Simulation summary

| Compound | Case | Method | Remark | Core-level Al 2p3/2 binding-energy shift (relative to the substrate's own line) [eV] | Initial-state part of the Al 2p3/2 shift (relative to the substrate's own line) [eV] | Final-state (screening) part of the Al 2p3/2 shift (relative to the substrate's own line) [eV] |
|---|---|---|---|---|---|---|
| amorphous Al2O3 with 7.2 OH per nm² | surface Al atom (bonded to 5 O, and to Cl of the adsorbate; 1.9 Å below the adsorbate-free surface's top heavy atom) beside intact adsorbed InCl3, coverage 0.90 per nm² | r2SCAN ΔSCF on r2SCAN+rVV10 geometries | its lab check passed, but had no case like this; one small patch, and a learned potential made the glass; the surface is metastable, as it has a lower form; a bond of the surface opens | 0.65 | 0.69 | -0.04 |